First-principles data

Crystal & Space group & System & Functional & Remark & Result \\
\hline
PdNiZn5 & P4/mmm & neutral Ni-on-Zn antisite (14-fold site), 28-atom cell & r²SCAN+rVV10 & - & DOS near E$_F$ (about ±0.4 eV) 0.358 states/eV per atom \\
TiVRu4Ni2 & Cmmm & - & r²SCAN+rVV10 & - & volume 12.7 Å3/atom \\
Pb$_3$Mg$_2$Se$_2$Te$_3$ & Immm, No. 71 & - & HSE06 & - & cell parameter a 4.230 Å; cell parameter along the b axis 6.335 Å; c 21.83 Å; density ρ 6.875 g/cm³; average nearest-neighbor distance 2.925 Å; average distance d$_{avg}$ from Pb to the 6 nearest atoms 3.177 Å \\
SrAuP & P-6m2 & Ba substituting for Sr (site 1 of 2), 1 in 12 & PBEsol & - & DOS near E$_F$ (about ±0.4 eV) 0.206 states/eV per atom \\
ZrNiGe$_2$ & P4/nmm, No. 129 & Zr$_{Ni}^{×}$, pure-element reservoirs, 32-atom supercell & BLYP & doubtful: it includes the strain energy of another functional's geometry & E$_f$ 1.25 eV \\
LaRuFeSi$_2$ & I$\bar{4}$m2, No. 119 & Zr$_{La}$, 1 out of 5 & vdW-DF3-opt2 & - & DOS near E$_F$ (about ±0.4 eV) 0.687 states/eV per atom \\
Hf$_2$MoPd & Fm$\bar{3}$m, No. 225 & V$_{Pd}^{×}$, cell size N$_{atoms}$ = 32 & v2-sregTM & - & DOS near E$_F$ (about ±0.4 eV) 0.606 states/eV per atom \\
CrIr$_3$(111) surface & Pm$\bar{3}$m, No. 221 & t$_{film}$ = 8.7 Å & LDA (VWN) & doubtful: it includes the strain energy of another functional's geometry & surface formation energy 3.00 J m-2 \\
Ti$_4$TaRu$_5$(110) surface & P4/mmm, No. 123 & t$_{film}$ = 6.5 Å & MACE-MPA-0 (machine-learned potential) & - & surface formation energy 2.30 J m-2 \\
NaLiO2 & P63/mmc & (11-20) surface, 4.9 Å film & HISS & - & IP 5.21 eV \\
Cs$_2$TeO$_2$F$_4$ & C2/m, No. 12 & - & MS-PBEl & doubtful & hole conductivity effective mass (directional harmonic mean) 4.725 m₀ \\
ScTiSnN & P63mc & (11-20) surface, 7.9 Å film & PBEsol & - & surface formation energy 1.63 J m-2 \\
MnPt$_7$Ge$_2$Bi$_2$ & I4/mmm, No. 139 & - & BEEF-vdW & - & DOS near E$_F$ (about ±0.4 eV) 0.531 states/eV per atom; electron spin polarization in an energy window around E$_F$ 8.00 %; highest spin moment of any atom 3.733 μB \\
H$_3$Sn$_2$PCO$_3$Cl$_2$ & P$\bar{1}$, No. 2 & Si$_{P}$, 1 out of 4 & HISS & - & theoretical largest gap near E$_F$ 2.732 eV; theoretical E$_{LUMO}$ − E$_{HOMO}$ 1.748 eV; total spin moment per cell 1 μB; highest spin moment of any atom 0.178 μB \\
CoPt$_2$Ni$_3$ & P$\bar{3}$m1, No. 164 & - & LDA & - & magnetization M 0.72 Bohr magnetons per atom \\
Fe4B3 & C2/c & - & LDA & - & magnetization M 0.95 Bohr magnetons per atom \\
Hf$_2$ZrAl & P4/mmm, No. 123 & Al$_{Zr}^{×}$, cell size N$_{atoms}$ = 32 & r²SCAN+SOC & - & DOS near E$_F$ (about ±0.4 eV) 0.793 states/eV per atom \\
K$_2$V$_2$HF$_3$Cl$_4$ & Fmmm, No. 69 & - & r2SCAN & - & DOS near E$_F$ (about ±0.4 eV) 0.358 states/eV per atom; electron spin polarization in an energy window around E$_F$ 100 %; highest spin moment of any atom 1.820 μB \\
Ti$_5$In(100) surface & Cmmm, No. 65 & t$_{film}$ = 8.2 Å & HSE12s & - & DOS near E$_F$ (about ±0.2 eV) 0.985 states/eV per atom \\
monoclinic yttria & - & Cd$_{Y}$ (site 1 of 3), 1 out of 18 & r²SCAN+rVV10 & - & total spin moment per cell 1 μB; highest spin moment of any atom 0.235 μB \\
Sc$_3$Ni$_2$Ga(101) surface & P4/mmm, No. 123 & t$_{film}$ = 12.0 Å & r²SCAN+rVV10 & - & workfunction 3.73 eV \\
Fe$_2$Co$_3$Ga & C2/m, No. 12 & - & r2SCAN & - & average distance d$_{avg}$ from Co to the 12 nearest atoms 2.582 Å; average distance d$_{avg}$ from Fe to the 12 nearest atoms 2.594 Å \\
Ti$_2$VSi$_2$Ge(010) surface & Cmmm, No. 65 & t$_{film}$ = 10.7 Å & PBEsol & - & surface formation energy 1.28 J m-2 \\
TaRhCoZn & I$\bar{4}$m2, No. 119 & Zn$_{Rh}^{×}$, cell size N$_{atoms}$ = 32 & r2SCAN & - & mean radial displacement of the defect's first coordination shell (positive outward) -0.003 Å; largest displacement magnitude among host-lattice atoms 0.047 Å \\
RuPt(10$\bar{1}$1) surface & R$\bar{3}$m, No. 166 & t$_{film}$ = 9.3 Å & r²SCAN+SOC & - & DOS near E$_F$ (about ±0.2 eV) 1.065 states/eV per atom \\
Zr2Ta4C5Si & Pm & - & optB86b-vdW & - & DOS near E$_F$ (about ±0.4 eV) 0.314 states/eV per atom \\
ZrSnO$_4$(100) surface & I$\bar{4}$m2, No. 119 & t$_{film}$ = 5.9 Å & r2SCAN & - & electron affinity (EA) 3.56 eV \\
MoCu(110) surface & P4/mmm, No. 123 & t$_{film}$ = 3.6 Å & r2SCAN & - & surface formation energy 2.07 J m-2 \\
Sr$_3$SSe$_2$(010) surface & Immm, No. 71 & t$_{film}$ = 12.3 Å & WC & - & surface formation energy 0.45 J m-2 \\
TaNbVN$_3$ & P3m1, No. 156 & - & revTPSS & - & reflectance at 589 nm 47.48 %; refractive index at 589 nm 4.519; optical constant k at λ = 589 nm 1.990; refractive index at 193 nm 2.479; optical constant k at λ = 193 nm 2.422 \\
Y$_3$NiGa$_3$Sn$_2$(10$\bar{1}$0) surface & P$\bar{6}$2m, No. 189 & t$_{film}$ = 6.2 Å & r2SCAN & - & surface formation energy 0.88 J m-2 \\
HgAs2 & P-3m1 & (11-20) surface, 9.2 Å film & r2SCAN & - & electron affinity (EA) 4.02 eV \\